Computed values

Q: What does r²SCAN Berry phase and orbital centroids give for hexagonal boron nitride strained by (+2%, +2%) with C replacing B at (-1,0), (-1,1), (0,0), (0,1) and replacing N at (-1,-1), (-1,0), (0,-1), (0,0)?
A: The Stark dipole Δμ is 4.75 D.